Simulation summary

ωB97M-V//r2SCAN+rVV10 predicts that the ligand transfer O* + SO2Cl2 → O-SO2Cl* + Cl*, which hands Cl to a top Y atom (originally bonded to 5 O) on bare bixbyite Y2O3(111) (1.94 nm² cell) (remark: not checked against measurements; a barrierless path may exist; a higher saddle may lie on the way; the saddle covers only a later part of the step; the saddle covers only part of the step) has a reverse barrier of 1.80 eV.
rev-vdW-DF2 predicts that the reaction H2* → 2 H* on Si-terminated NiSi2(111) precovered with 15.6 Si per nm² (1.15 nm² cell) (remark: not checked against measurements) has a reaction energy (each species adsorbed separately) of -0.25 eV.
PBEsol ΔSCF on HSE06 geometries gives an O atom (bonded to 2 Si at 1.63 to 1.64 Å with an angle of 127°; 2.4 Å from the defect's centre; 2.3 Å into the amorphous SiO2 from the interface at the C face (000-1) of 4H-SiC) at an O vacancy (charge 0; 1.5 Å into the amorphous SiO2 from the interface at the C face (000-1) of 4H-SiC) in a stack of SiO2 (nitrided) on SiC (4H polytype, polar planes) (remark: atoms' shifts narrowly missed their lab check; one small model of the interface) a core-level O 1s binding-energy shift (relative to the same atom without the defect) of -0.18 eV, an initial-state part of the O 1s shift (relative to the same atom without the defect) of 0.05 eV and a final-state (screening) part of the O 1s shift (relative to the same atom without the defect) of -0.23 eV.
harmonic transition-state theory on rev-vdW-DF2 predicts that the reaction CoCp(CO)2* → Co(CO)2* + (Cp)* on Si-terminated CoSi2(111) precovered with 2.0 (Cp) per nm² (supercell area of 1.49 nm²) (remark: this method missed its lab check on clean surfaces' barriers; the layer rearranges into a higher form than its reference, and a lower one may exist; the search may have missed a lower arrangement of the layer; any barrier to entering the layer is left out; DFT didn't follow the whole path; may be too fast, as any rise to the separated fragments isn't counted) has a log10 of the reaction probability per collision from the gas (300 °C, if the layer doesn't block it) of -5.6.
HISS predicts that Ta on Hf's site near the interface of monoclinic HfO2(001) on amorphous SiO2 (m-HfO2, 1.0 Å from interface 2, 7×O coordination) (remark: one site in one model; the same calculation in HSE06 missed its lab check) has a transition level above valence band of monoclinic HfO2 (+1/0) of 5.40 eV and a transition level above valence band of monoclinic HfO2 (0/-1) of 6.46 eV.
r2SCAN on HSE06 geometries gives a substitutional Mo atom (Mo(Ge)) in diamond-cubic Ge (at the measured lattice, charge 0, spin 1, about Td symmetry, nucleus: Ge with 4 Ge at 2.45 Å, 4.03 Å from the atom with the most spin, mean of 12 alike) (remark: the isotropic part lacks core polarization) an isotropic ⁷³Ge hyperfine coupling a of -6.31 MHz and an axial ⁷³Ge hyperfine coupling b (A∥ = a + 2b) of -0.39 MHz.
r2SCAN ΔSCF on r2SCAN+rVV10 geometries gives a Sn atom (in C6H18N3Sn; bonded to 3 N, and to Ni of the surface) of reacted Sn(NMe2)4 (split into C6H18N3Sn (on Ni and Si) and C2H6N (on Si)) on clean NiSi(010) surface (indexed in Pnma with b as the shortest axis) (coverage = 0.44/nm2) (remark: its lab check passed, but had no case like this; the thin slab distorts; the surface is metastable, as it has a lower form; its calibration, in a metal, may not carry over; other products may be lower) a core-level Sn 3d5/2 binding energy (from the Fermi level, calibrated to one measured line) of 486.14 eV.
ωB97X-D3(BJ) gives the reactant complex of the gas-phase reaction Ru(acac)2(CO)2 + C6H5OH → Ru(OC6H5)(acac)(CO)2 + Hacac (singlet; second reactant: a molecular model of a phenolic hydroxyl; surface modeled: an oxidised carbon mask, or a resist; Hacac: acetylacetone (enol), acac: acetylacetonate) a Ru-O distance (bond that the reaction breaks) of 2.05 Å, a Ru-O Mayer bond order (bond that the reaction breaks) of 0.85, a H-O distance (bond that the reaction breaks) of 0.98 Å, a H-O Mayer bond order (bond that the reaction breaks) of 0.94, a Ru-O distance (bond that the reaction forms) of 4.13 Å and a Ru-O Mayer bond order (bond that the reaction forms) of 0.00.